Ho2O2Se (space group P-3m1) by GW (G0W0@r²SCAN) (remark: 4f levels left out) -> calculated band gap 3.81 eV
A15 V$_3$Sb (space group Pm-3n, No. 223) by DFT-r2SCAN -> calculated band gap 0.00 eV [observed: band gap = 0 eV (A15, a metal, no gap)]